Crystal	Symmetry	System	Theory	Surface energy σ [J/m2]
Mg3Li2Au	P-3m1	(10-10) surface, 16.1 Å film	SevenNet-0 (machine-learned potential)	0.59